Computed values

compound, space group, theory, result
orthorhombic Sr₂Li₄AsPH₂, Amm2, DFT-HSE06, harmonic average of the effective mass of holes over crystal directions 0.411 m_e; energy relative to the composition-weighted average of Li₂SrAsH and Li₂SrPH in their Cmcm forms 1.553 meV per atom
orthorhombic MgRh₃In₂ intermetallic, Cmmm, DFT-PBEsol, calculated bandgap energy 0.00 eV